Relaxed structures from a DFT study of interstitial H near the interface of Al2O3 on Ge(001)

They can include metastable forms and reference structures, such as a clean host or a free molecule. Learned potentials proposed many of the starting structures, and made any amorphous part.

A periodic cell (Al52Ge96H5O90, charge -1), relaxed in r2SCAN:
243
Lattice="11.3521 0 0 0 11.3521 0 0.9681 0.4424 29.8057" pbc="T T T"
O 8.571 8.755 0.126
Ge 4.616 4.39 0.452
Ge 4.999 10.462 0.528
Ge 7.455 1.369 0.731
Ge 2.117 1.779 0.673
Ge 10.649 4.714 0.799
Ge 1.094 6.451 0.79
Ge 7.512 7.422 0.83
Ge 9.931 9.694 0.923
Ge 5.933 2.868 1.931
Ge 3.227 0.075 1.978
Ge 0.286 2.804 1.974
Ge 3.113 5.69 1.963
Ge 8.855 5.748 2.081
Ge 0.246 8.37 2.096
Ge 5.871 8.711 2.052
Ge 8.784 11.38 2.233
Ge 1.738 9.952 3.339
Ge 1.749 4.208 3.434
Ge 7.317 4.33 3.381
Ge 4.459 7.192 3.391
Ge 4.564 1.484 3.469
Ge 10.226 1.516 3.5
Ge 10.163 7.144 3.622
Ge 7.35 9.956 3.58
Ge 5.93 5.78 4.806
Ge 0.336 11.407 4.817
Ge 5.955 0.084 4.915
Ge 3.151 2.877 4.902
Ge 8.738 2.918 4.855
Ge 0.312 5.663 4.861
Ge 3.07 8.566 4.862
Ge 8.774 8.579 4.995
Ge 1.722 1.461 6.299
Ge 7.368 1.503 6.323
Ge 4.548 4.348 6.271
Ge 10.202 4.305 6.271
Ge 1.678 7.133 6.291
Ge 7.334 7.141 6.323
Ge 4.509 9.996 6.27
Ge 10.246 10.033 6.293
Ge 0.269 2.895 7.685
Ge 5.945 2.934 7.712
Ge 3.122 5.742 7.697
Ge 8.803 5.734 7.696
Ge 0.269 8.574 7.7
Ge 5.931 8.603 7.7
Ge 3.132 11.407 7.715
Ge 8.821 11.446 7.712
Ge 4.538 1.498 9.134
Ge 10.224 1.509 9.135
Ge 1.69 4.328 9.113
Ge 7.396 4.327 9.112
Ge 4.521 7.186 9.104
Ge 10.193 7.168 9.138
Ge 1.692 10.002 9.097
Ge 7.372 10.021 9.115
Ge 3.072 2.884 10.539
Ge 8.798 2.92 10.544
Ge 5.981 5.784 10.473
Ge 3.094 8.597 10.505
Ge 8.774 8.602 10.548
Ge 11.665 11.445 10.51
Ge 11.642 5.764 10.552
Ge 5.998 11.471 10.557
Ge 4.549 4.356 11.823
Ge 4.498 10.04 11.88
Ge 10.217 10.075 11.894
Ge 1.671 1.478 12.024
Ge 7.427 1.527 12.024
Ge 10.241 4.307 11.958
Ge 1.69 7.234 11.977
Ge 7.336 7.176 11.966
Ge 5.927 3.016 13.31
Ge 3.171 5.75 13.256
Ge 8.822 5.75 13.325
Ge 5.863 8.642 13.309
Ge 11.62 8.736 13.356
Ge 3.136 11.4 13.402
Ge 8.944 11.483 13.422
Ge 11.544 2.836 13.467
Ge 1.795 4.293 14.639
Ge 7.342 10.072 14.61
Ge 4.646 1.47 14.73
Ge 10.186 7.278 14.684
Ge 7.44 4.309 14.774
Ge 4.465 7.187 14.754
Ge 1.631 10.138 14.921
Ge 10.118 1.603 15.149
Ge 11.762 5.863 15.836
Ge 6.451 0.486 15.986
Ge 6.258 6.052 15.986
Ge 8.561 8.564 16.022
Ge 3.109 2.783 16.098
Ge 2.777 8.355 16.147
Ge 7.941 2.467 16.358
Ge 0.567 0.441 16.561
O 7.466 7.231 16.675
O 1.485 7.06 16.821
H 11.045 5.173 17.008
O 1.772 1.907 17.091
O 6.379 3.159 17.364
O 9.113 9.496 17.366
H 5.939 11.513 17.376
O 3.588 9.129 17.455
O 3.58 3.556 17.638
O 5.763 5.864 17.715
O 8.714 2.348 18.044
O 11.701 11.017 18.085
O 6.484 9.167 18.177
Al 5.247 4.236 18.386
Al 6.599 7.361 18.534
Al 1.851 3.162 18.564
Al 0.997 6.781 18.582
Al 4.791 9.197 18.673
O 1.691 5.11 18.805
Al 7.059 2.446 18.963
O 11.42 3.079 18.968
Al 8.351 9.387 18.971
O 5.778 1.321 19.211
O 1.275 8.35 19.183
O 10.757 6.23 19.32
O 8.141 7.592 19.378
Al 11.7 9.803 19.383
Al 9.876 2.242 19.522
O 5.063 7.705 19.569
O 6.618 3.987 19.714
O 4.37 4.795 19.817
O 10.064 9.185 19.826
O 4.465 10.431 19.896
Al 11.213 4.602 20.02
O 7.713 10.686 20.016
O 2.496 3.034 20.219
Al 6.031 11.328 20.195
O 8.116 1.918 20.33
Al 2.716 4.952 20.326
Al 9.792 7.457 20.313
O 10.272 0.723 20.544
O 9.777 3.766 20.664
O 1.364 10.734 20.682
Al 5.636 4.46 21.123
O 2.967 6.604 21.073
Al 3.106 10.525 21.061
Al 8.542 0.342 21.334
O 1.068 4.994 21.274
Al 4.533 7.537 21.267
Al 11.627 0.476 21.649
Al 8.415 3.15 21.59
O 5.665 6.161 21.68
O 11.181 7.412 21.708
O 8.788 6.999 21.797
Al 2.73 2.425 21.87
Al 1.408 6.642 21.918
O 3.47 0.696 21.991
O 4.578 3.33 22.048
O 3.514 9.043 21.975
O 6.293 11.576 21.962
O 6.27 8.56 22.07
O 0.983 1.923 22.327
O 7.272 4.248 22.315
Al 7.084 7.02 22.257
O 8.827 1.701 22.553
O 8.513 10.37 22.658
Al 4.935 0.661 23.033
Al 10.044 7.137 23.039
Al 6.774 9.901 23.099
O 11.289 10.931 23.156
O 2.586 3.293 23.494
O 1.747 6.721 23.576
Al 3.856 9.147 23.729
Al 4.31 3.501 23.797
O 5.128 10.435 23.83
O 7.405 6.484 23.927
Al 9.775 10.29 23.957
Al 0.916 2.716 24.069
Al 7.131 4.623 24.078
O 10.391 5.814 24.197
O 9.996 8.494 24.155
O 4.842 1.872 24.298
Al 8.881 1.867 24.265
O 4.497 7.668 24.26
O 10.309 2.918 24.407
O 7.398 2.802 24.545
O 5.32 4.823 24.483
O 2.601 10.076 24.634
Al 1.056 10.976 24.582
Al 12.136 5.96 24.707
O 7.139 9.156 24.823
O 9.035 11.602 24.975
O 1.324 1.284 25.099
O 0.851 4.274 25.179
Al 4.915 6.423 25.337
Al 9.961 4.425 25.37
Al 7.653 7.505 25.354
O 8.182 4.754 25.641
O 11.214 10.11 25.576
Al 10.701 8.318 25.92
Al 5.189 1.518 26.046
O 11.985 7.056 26.085
O 6.587 0.419 26.151
Al 7.338 3.28 26.305
Al 6.428 10.019 26.263
O 6.345 6.887 26.433
O 9.039 7.701 26.403
Al 3.258 10.202 26.37
O 3.743 0.626 26.47
O 3.658 6.021 26.491
O 2.755 3.147 26.666
Al 8.41 11.715 26.711
O 5.694 3.032 26.769
Al 2.16 1.483 26.898
O 8.523 2.172 26.903
O 4.889 9.612 26.933
Al 0.885 3.864 26.962
O 10.431 4.068 27.041
O 2.733 8.576 26.956
Al 2.074 6.931 27.218
O 1.704 10.992 27.239
O 7.927 10.022 27.305
Al 3.412 4.546 27.41
O 11.937 2.212 27.549
Al 11.284 10.606 27.453
O 9.996 0.416 27.57
O 10.724 8.944 27.649
Al 10.134 2.294 27.795
O 1.731 5.186 27.76
Al 8.999 8.748 27.945
Al 6.484 6.845 28.247
Al 3.859 8.588 28.421
O 2.466 7.356 28.948
O 7.999 7.61 28.883
O 2.626 1.319 28.966
O 4.237 4.438 28.985
O 5.179 7.642 28.976
H 5.615 10.37 28.971
Al 2.152 11.013 29.026
O 6.742 5.317 29.058
H 11.039 4.924 29.221
O 11.783 10.781 29.329
O 9.557 2.554 29.453
H 3.734 3.734 29.549
O 3.315 9.884 29.471
O 7.27 0.676 29.766

A periodic cell (Al52Ge96H5O90, charge -1), relaxed in r2SCAN:
243
Lattice="11.3521 0 0 0 11.3521 0 0.9681 0.4424 29.8057" pbc="T T T"
O 6.503 0.131 0.003
O 8.52 8.723 0.094
Ge 2.091 1.977 0.496
Ge 5.083 10.496 0.507
Ge 7.58 1.338 0.793
Ge 10.656 4.897 0.767
Ge 7.454 7.419 0.849
Ge 1.255 6.439 0.863
Ge 9.932 9.617 0.886
Ge 3.34 5.5 1.824
Ge 3.386 0.324 1.882
Ge 6.056 2.935 1.942
Ge 0.359 3.065 1.96
Ge 8.888 5.865 2.111
Ge 0.329 8.398 2.064
Ge 5.828 8.733 2.066
Ge 8.896 11.344 2.25
Ge 1.764 10.136 3.222
Ge 4.368 7.198 3.339
Ge 10.338 1.568 3.412
Ge 7.36 4.452 3.385
Ge 4.633 1.635 3.491
Ge 1.816 4.413 3.456
Ge 10.208 7.257 3.637
Ge 7.347 10.006 3.56
Ge 0.396 0.153 4.803
Ge 8.818 2.994 4.782
Ge 5.918 5.889 4.782
Ge 3.103 8.715 4.775
Ge 5.984 0.161 4.903
Ge 3.152 2.99 4.9
Ge 0.313 5.758 4.885
Ge 8.777 8.661 4.994
Ge 1.705 7.267 6.239
Ge 1.768 1.541 6.301
Ge 7.432 1.579 6.272
Ge 4.582 4.434 6.261
Ge 10.224 4.377 6.272
Ge 7.351 7.202 6.314
Ge 4.529 10.081 6.255
Ge 10.272 10.117 6.262
Ge 3.163 0.125 7.715
Ge 8.855 0.169 7.693
Ge 0.296 2.965 7.676
Ge 5.992 3.001 7.676
Ge 3.143 5.848 7.658
Ge 8.81 5.792 7.692
Ge 0.289 8.655 7.681
Ge 5.947 8.671 7.681
Ge 4.577 1.566 9.114
Ge 10.25 1.577 9.127
Ge 1.716 4.414 9.084
Ge 7.414 4.387 9.111
Ge 10.214 7.233 9.116
Ge 4.54 7.256 9.094
Ge 1.713 10.068 9.087
Ge 7.395 10.088 9.09
Ge 6.02 0.174 10.544
Ge 3.1 2.955 10.511
Ge 8.814 2.973 10.54
Ge 5.989 5.837 10.463
Ge 11.657 5.824 10.537
Ge 3.105 8.652 10.498
Ge 8.788 8.659 10.529
Ge 11.681 11.501 10.499
Ge 4.565 4.408 11.821
Ge 10.259 4.358 11.948
Ge 7.351 7.224 11.95
Ge 4.517 10.089 11.867
Ge 10.234 10.123 11.882
Ge 1.692 1.534 11.999
Ge 7.446 1.571 12.018
Ge 1.704 7.28 11.97
Ge 5.939 3.053 13.303
Ge 3.178 5.788 13.253
Ge 8.829 5.789 13.318
Ge 5.871 8.677 13.298
Ge 11.626 8.774 13.346
Ge 3.146 11.443 13.385
Ge 8.957 11.519 13.416
Ge 11.557 2.872 13.455
Ge 1.806 4.32 14.635
Ge 7.356 10.097 14.598
Ge 4.656 1.502 14.718
Ge 10.195 7.314 14.678
Ge 7.456 4.332 14.77
Ge 4.475 7.217 14.751
Ge 1.644 10.164 14.909
Ge 10.13 1.631 15.147
Ge 11.764 5.886 15.823
Ge 6.454 0.503 15.972
Ge 6.261 6.065 15.979
Ge 8.559 8.582 16.02
Ge 3.111 2.797 16.094
Ge 2.774 8.367 16.145
Ge 7.942 2.479 16.361
Ge 0.57 0.442 16.559
O 7.467 7.244 16.67
O 1.492 7.064 16.823
H 11.039 5.195 16.993
O 1.771 1.912 17.084
O 6.377 3.144 17.367
O 9.101 9.505 17.373
H 5.947 11.527 17.364
O 3.571 9.135 17.465
O 3.582 3.553 17.639
O 5.773 5.854 17.71
O 8.705 2.327 18.052
O 11.71 10.999 18.079
O 6.47 9.156 18.187
Al 5.246 4.227 18.384
Al 6.595 7.35 18.534
Al 1.839 3.146 18.562
Al 0.991 6.757 18.583
Al 4.777 9.176 18.679
O 1.684 5.087 18.804
Al 7.046 2.413 18.966
O 11.407 3.056 18.974
Al 8.348 9.369 18.978
O 5.773 1.278 19.207
O 1.268 8.324 19.191
O 10.748 6.205 19.324
O 8.136 7.575 19.378
Al 11.694 9.779 19.376
Al 9.863 2.214 19.529
O 5.051 7.678 19.567
O 6.603 3.953 19.72
O 4.361 4.775 19.816
O 10.06 9.161 19.827
O 4.449 10.396 19.914
Al 11.195 4.574 20.027
O 7.703 10.652 20.034
O 2.485 3.006 20.216
Al 6.019 11.29 20.201
O 8.101 1.884 20.337
Al 2.706 4.92 20.329
Al 9.785 7.433 20.319
O 10.254 0.69 20.549
O 9.763 3.734 20.676
O 1.347 10.695 20.689
Al 5.617 4.422 21.127
O 2.953 6.568 21.084
Al 3.086 10.474 21.074
O 1.055 4.96 21.278
Al 4.522 7.496 21.262
Al 8.53 11.659 21.347
Al 8.399 3.113 21.599
Al 11.607 0.433 21.654
O 5.653 6.123 21.681
O 11.166 7.378 21.718
O 8.775 6.967 21.797
Al 2.712 2.389 21.868
Al 1.393 6.607 21.928
O 3.44 0.652 21.995
O 4.55 3.303 22.05
O 3.5 8.99 21.989
O 6.267 11.527 21.972
O 6.244 8.511 22.091
O 0.956 1.89 22.318
O 7.25 4.202 22.326
Al 7.072 6.976 22.263
O 8.803 1.664 22.567
O 8.493 10.332 22.674
Al 4.902 0.592 23.033
Al 10.026 7.096 23.049
Al 6.755 9.857 23.111
O 11.259 10.879 23.155
O 2.565 3.245 23.497
O 1.715 6.692 23.591
Al 3.836 9.066 23.749
Al 4.29 3.456 23.805
O 5.099 10.372 23.839
O 7.405 6.437 23.927
Al 9.746 10.242 23.981
Al 0.886 2.681 24.054
Al 7.109 4.582 24.087
O 10.376 5.775 24.214
O 9.978 8.444 24.177
O 4.82 1.814 24.281
Al 8.849 1.827 24.281
O 4.433 7.59 24.341
O 10.282 2.878 24.42
O 5.3 4.777 24.494
O 7.368 2.76 24.574
O 2.574 10.004 24.638
Al 1.032 10.898 24.567
Al 12.118 5.918 24.727
O 7.131 9.113 24.829
O 9.007 11.564 24.997
O 1.3 1.219 25.054
O 0.84 4.23 25.182
Al 9.934 4.388 25.384
Al 4.882 6.342 25.414
Al 7.641 7.456 25.357
O 8.158 4.716 25.65
O 11.194 10.055 25.584
Al 10.696 8.248 25.949
Al 5.159 1.44 26.015
O 11.992 6.97 26.143
O 6.561 11.708 26.178
Al 7.286 3.266 26.336
Al 6.417 9.948 26.285
O 3.708 0.561 26.444
O 6.328 6.876 26.426
O 9.027 7.627 26.417
Al 3.234 10.122 26.375
O 2.722 3.08 26.633
O 5.61 2.978 26.726
O 3.73 5.863 26.669
Al 8.376 11.669 26.741
Al 2.106 1.42 26.771
O 8.461 2.141 26.954
Al 0.881 3.814 26.962
O 10.423 4.029 27.047
O 2.748 8.479 26.95
O 4.872 9.57 26.951
O 1.684 10.95 27.227
Al 2.112 6.824 27.284
O 7.909 9.947 27.33
O 11.914 2.145 27.498
Al 11.252 10.56 27.456
Al 3.42 4.346 27.572
O 9.97 11.733 27.572
O 10.695 8.896 27.662
Al 10.114 2.257 27.791
O 1.749 5.072 27.857
Al 8.966 8.647 27.971
Al 6.429 6.708 28.236
Al 3.889 8.55 28.421
O 6.484 4.986 28.526
H 6.219 2.375 28.945
O 7.985 7.431 28.913
H 5.599 10.493 28.945
O 2.598 1.339 28.993
O 2.511 7.323 28.979
O 5.222 7.622 28.995
Al 2.145 11.009 29.003
O 4.012 3.741 29.249
H 11.007 5.037 29.221
O 11.774 10.764 29.31
O 3.332 9.894 29.417
O 9.608 2.557 29.461
Ge 5.896 3.728 29.568

A periodic cell (Al52Ge96H5O90, charge -1), relaxed in r2SCAN:
243
Lattice="11.3521 0 0 0 11.3521 0 0.9681 0.4424 29.8057" pbc="T T T"
O 8.543 8.667 0.108
Ge 5.055 10.473 0.507
Ge 4.519 4.093 0.599
Ge 7.499 1.379 0.744
Ge 2.15 1.768 0.715
Ge 10.672 4.755 0.761
Ge 1.131 6.453 0.757
Ge 7.476 7.332 0.804
Ge 9.912 9.617 0.887
Ge 3.139 5.661 1.922
Ge 3.357 0.107 2.014
Ge 0.386 2.944 1.998
Ge 6.051 2.87 2.049
Ge 5.902 8.699 2.024
Ge 8.89 5.747 2.09
Ge 0.285 8.364 2.072
Ge 8.833 11.351 2.199
Ge 1.78 9.976 3.304
Ge 10.331 1.488 3.429
Ge 7.419 4.33 3.442
Ge 4.493 7.172 3.351
Ge 4.662 1.49 3.539
Ge 1.812 4.285 3.494
Ge 10.209 7.151 3.618
Ge 7.388 9.947 3.563
Ge 8.865 2.904 4.844
Ge 5.978 5.787 4.803
Ge 3.125 8.575 4.824
Ge 0.4 11.408 4.814
Ge 3.203 2.888 4.921
Ge 0.345 5.693 4.896
Ge 6.021 11.409 4.949
Ge 8.814 8.582 4.986
Ge 1.771 1.467 6.305
Ge 7.454 1.5 6.308
Ge 10.267 4.303 6.296
Ge 4.602 4.362 6.279
Ge 7.378 7.147 6.324
Ge 1.727 7.168 6.287
Ge 4.555 9.982 6.276
Ge 10.287 10.038 6.282
Ge 0.326 2.896 7.704
Ge 6.015 2.936 7.696
Ge 8.841 5.732 7.696
Ge 3.167 5.763 7.695
Ge 0.312 8.592 7.701
Ge 5.973 8.597 7.71
Ge 3.18 11.405 7.713
Ge 8.877 11.447 7.72
Ge 4.593 1.502 9.12
Ge 10.269 1.514 9.146
Ge 1.74 4.341 9.116
Ge 7.439 4.331 9.118
Ge 4.562 7.19 9.117
Ge 10.234 7.173 9.13
Ge 1.732 10.013 9.101
Ge 7.414 10.025 9.114
Ge 3.126 2.889 10.531
Ge 6.017 5.781 10.48
Ge 3.127 8.601 10.51
Ge 8.812 8.603 10.546
Ge 0.353 11.449 10.517
Ge 8.834 2.922 10.551
Ge 11.679 5.769 10.551
Ge 6.038 11.475 10.557
Ge 4.586 4.358 11.832
Ge 4.531 10.048 11.88
Ge 10.25 10.078 11.893
Ge 1.712 1.486 12.019
Ge 7.459 1.531 12.03
Ge 10.275 4.313 11.96
Ge 1.72 7.239 11.98
Ge 7.369 7.18 11.966
Ge 5.954 3.013 13.321
Ge 3.199 5.753 13.258
Ge 8.85 5.754 13.329
Ge 5.89 8.645 13.308
Ge 11.644 8.738 13.358
Ge 3.164 11.403 13.405
Ge 8.976 11.487 13.423
Ge 11.577 2.838 13.463
Ge 1.819 4.296 14.639
Ge 7.37 10.076 14.605
Ge 4.664 1.472 14.742
Ge 10.207 7.286 14.69
Ge 7.457 4.321 14.777
Ge 4.482 7.197 14.756
Ge 1.646 10.146 14.92
Ge 10.132 1.62 15.148
Ge 11.778 5.862 15.832
Ge 6.473 0.484 15.985
Ge 6.268 6.059 15.99
Ge 8.57 8.564 16.028
Ge 3.118 2.784 16.106
Ge 2.778 8.356 16.148
Ge 7.933 2.484 16.366
Ge 0.569 0.447 16.56
O 7.481 7.229 16.676
O 1.492 7.061 16.822
H 11.056 5.166 16.998
O 1.769 1.917 17.092
O 6.375 3.175 17.356
O 9.104 9.504 17.372
H 5.977 11.512 17.381
O 3.575 9.133 17.46
O 3.577 3.565 17.641
O 5.758 5.873 17.715
O 8.701 2.351 18.049
O 11.693 11.015 18.077
O 6.466 9.16 18.17
Al 5.233 4.246 18.389
Al 6.583 7.363 18.55
Al 1.83 3.172 18.565
Al 0.98 6.78 18.583
Al 4.777 9.196 18.679
O 1.678 5.112 18.8
Al 7.043 2.451 18.963
O 11.398 3.082 18.971
Al 8.338 9.388 18.977
O 5.764 1.318 19.175
O 1.252 8.352 19.18
O 10.736 6.229 19.318
O 8.126 7.595 19.385
Al 11.679 9.804 19.382
Al 9.854 2.239 19.533
O 5.048 7.708 19.58
O 6.591 3.989 19.712
O 4.35 4.8 19.819
O 10.044 9.187 19.829
O 4.445 10.44 19.889
Al 11.187 4.602 20.026
O 7.687 10.685 20.012
O 2.474 3.039 20.216
Al 6.008 11.339 20.181
O 8.087 1.924 20.337
Al 2.696 4.958 20.328
Al 9.771 7.457 20.323
O 10.235 0.718 20.543
O 9.757 3.762 20.676
O 1.339 10.739 20.677
Al 5.612 4.453 21.129
O 2.945 6.611 21.072
Al 3.083 10.533 21.053
O 1.047 5.003 21.271
Al 4.516 7.539 21.282
Al 8.481 0.342 21.351
Al 11.593 0.477 21.642
Al 8.398 3.144 21.607
O 5.642 6.154 21.682
O 11.149 7.417 21.701
O 8.762 6.989 21.807
Al 2.701 2.424 21.865
Al 1.382 6.657 21.91
O 6.286 11.618 21.937
O 3.449 0.7 21.984
O 4.548 3.318 22.047
O 3.49 9.054 21.964
O 6.253 8.551 22.071
O 0.95 1.926 22.314
O 7.24 4.235 22.318
Al 7.059 7.006 22.27
O 8.809 1.692 22.564
O 8.467 10.363 22.677
Al 4.929 0.676 23.013
Al 10.024 7.133 23.047
Al 6.749 9.863 23.135
O 11.257 10.929 23.148
O 2.548 3.296 23.486
O 1.712 6.762 23.566
Al 3.834 9.163 23.716
Al 4.272 3.49 23.799
O 5.114 10.446 23.805
O 7.359 6.462 23.939
Al 9.747 10.286 23.955
Al 0.873 2.731 24.052
Al 7.093 4.608 24.084
O 10.388 5.813 24.193
O 4.506 7.685 24.208
O 9.968 8.498 24.153
O 4.815 1.865 24.299
Al 8.86 1.859 24.279
O 10.287 2.915 24.406
O 7.375 2.792 24.546
O 5.276 4.809 24.472
O 2.586 10.094 24.625
Al 1.028 10.967 24.566
Al 12.148 5.968 24.716
O 7.077 9.11 24.859
O 9.012 11.588 24.985
O 1.301 1.285 25.064
O 12.168 4.277 25.186
Al 4.796 6.405 25.293
Al 9.958 4.433 25.371
Al 7.54 7.435 25.404
O 8.167 4.746 25.64
O 11.199 10.102 25.573
Al 10.63 8.301 25.906
Al 5.18 1.513 26.048
O 11.921 7.061 26.087
O 6.569 0.397 26.163
O 3.358 6.021 26.209
Al 7.329 3.272 26.309
Al 6.404 10 26.294
O 8.966 7.657 26.392
Al 3.225 10.223 26.368
O 3.713 0.648 26.474
O 6.213 6.796 26.468
O 2.73 3.177 26.677
Al 8.39 11.696 26.727
Al 2.114 1.51 26.791
O 5.696 3.011 26.77
O 8.516 2.159 26.894
O 4.848 9.626 26.94
Al 12.227 3.884 26.981
O 10.412 4.071 27.049
O 2.69 8.609 26.953
Al 2.024 6.955 27.183
O 1.672 11.038 27.232
O 7.895 9.995 27.336
Al 3.386 4.626 27.37
Al 11.25 10.579 27.438
O 11.924 2.212 27.52
O 10.645 8.928 27.624
O 9.98 11.76 27.576
Al 10.125 2.289 27.782
O 1.694 5.207 27.813
Al 8.927 8.668 27.943
H 4.48 5.217 28.312
Al 6.326 6.686 28.324
Al 3.846 8.625 28.414
O 2.47 7.383 28.921
O 7.944 7.473 28.875
O 5.184 7.733 29.022
H 5.596 10.431 28.955
Al 2.117 11.045 29.009
O 2.556 1.361 29.091
H 11.019 4.877 29.224
O 6.594 5.186 29.213
O 11.759 10.723 29.303
O 9.578 2.569 29.449
O 3.299 9.934 29.452
O 7.316 0.696 29.765
O 4.278 3.342 29.796
